Task: estimate the r2SCAN+rVV10 result for the (10-1) facet of LuWN2 in P-1.
Answer: surface energy γ 1.6 J/m²

Task: estimate the DFT-r2SCAN result for the (015) surface of Ti2GaSi3 in Amm2.
Answer: surface energy γ 1.8 J/m²

Q: What does DFT-r2SCAN give for the (210) facet of Mg5Pd6Ag4Si16 in F-43m?
A: The surface energy γ is 0.8 J/m².

Q: What does DFT-r2SCAN give for the (310) facet of Ca2Ir3Al9 in Cmcm?
A: The surface energy γ is 1.5 J/m².